Li₃₁MnO₈SCl₁₅ [P4mm, No. 99] | r2SCAN (remark: the magnetic order is undecided) | maximum on-site magnetic moment 3.92 Bohr magnetons | μ_0M_s 0.08 T | energy advantage of parallel spin alignment over the best alternative arrangement -1 meV per magnetic atom
Y₃SbTe₆ [C2/m, No. 12] | r²SCAN+rVV10 | net magnetic moment μ 0.00 μ_B/atom
Ra2HfTiO6 [Fm-3m] | HSE06 | calculated energy band gap 3.92 eV
Nb₂O₂F₃ [C2/c, No. 15] | r²SCAN+rVV10 | modulus of rigidity (G) 54 GPa | Young's modulus 139 GPa
K₂ThOs₄Si₂P₂ [I4/mmm, No. 139] | r2SCAN | net magnetic moment μ 0.00 μ_B/atom
CdZnBe3S5 [P21] | r²SCAN+rVV10 | bulk modulus K 86 GPa
RbAg₂NbS₄ [I222, No. 23] | r²SCAN+rVV10 | modulus of rigidity (G) 8 GPa | Young's modulus 23 GPa
enargite-type Cu₃PS₄ | an optimally tuned hybrid (PBE-based, with a spin-orbit correction) | calculated E_g^dir − E_g (optimally tuned hybrid) 0.09 eV